First-principles data

Formula  Case  Theory  Remark  Result
H-terminated Si(100)-(2×1) with one H per dimer atom  reaction Si-H* + SiH3(NSi2H6) → Si-SiH3* + disilazane (ligand exchange on a hydrogen-ended surface), cell area 1.18 nm²  transition-state theory on rev-vdW-DF2//r²SCAN+rVV10  not checked against measurements  base-10 log of the elementary-step rate constant, in s⁻¹, from the adsorbed initial state at 300 °C -1.7; base-10 log of the elementary-step rate constant, in s⁻¹, from the adsorbed initial state at 400 °C 0.3
otherwise H-covered Si(001)-2×1  reaction CH3* + H* → CH4(g) (recombinative desorption) at facing atoms of two dimer rows (Ge-CH3 and Ge-H), 2.36 nm² cell  transition-state theory on rev-vdW-DF2//r²SCAN+rVV10  r2SCAN+rVV10 missed its lab check on barriers; a state with two lone dangling bonds may have a lower, spin-polarized form  log10 k$_{IS}$→TS (k in s⁻¹, IS = start of the path) at 400 °C -1.8; log10 k$_{IS}$→TS (k in s⁻¹, IS = start of the path) at 600 °C 1.6; log10 k$_{IS}$→TS (k in s⁻¹, IS = start of the path) at 800 °C 3.8; log10 k$_{IS}$→TS (k in s⁻¹, IS = start of the path) at 1000 °C 5.3
SiO$_{2}$(101) surface (α-cristobalite) bearing 4.9 OH/nm² as single silanols  reaction O-InMe2* + H2O + H2O → O-InMe(OH)* + CH4 + H2O (co-reactant's ligand exchange; following O-H* + InMe3 → O-InMe2* + CH4; the grafted In is bonded to one O and one OH of the surface), 1.63 nm² supercell  transition-state theory on HSE06-D3(BJ)//r²SCAN+rVV10  r2SCAN+rVV10 missed its lab check on barriers  log10[k(100 °C)/s⁻¹], starting from the adsorbed state -1.4; log10[k(200 °C)/s⁻¹], starting from the adsorbed state 1.7; log10[k(300 °C)/s⁻¹], starting from the adsorbed state 3.6; log10[k(400 °C)/s⁻¹], starting from the adsorbed state 5.0